DFT results

Crystal	System	Method	Remark	Smallest bond length d(O–Hf) [angstrom]	Distance from O to its farthest bonded Hf neighbor [angstrom]	Length of the O-Zr bond to the adsorbed species [angstrom]
hydroxylated monoclinic HfO₂(001) surface (7.6 bridging OH/nm²)	surface O atom (bonded to 2 Hf, and to Zr of the adsorbate; 0.1 Å below the adsorbate-free surface's top heavy atom) beside reacted Zr(NMe2)4 (turned into C8H26N4Zr (with H2 from the slab, on O)), adsorption density 0.95 nm⁻²	r2SCAN+rVV10	other products may be lower	2.05	2.14	2.10